Computed values

Calculations on hexagonal gadolinia [#164] with HSE06 yield a magnetization M of 2.80 μB/atom.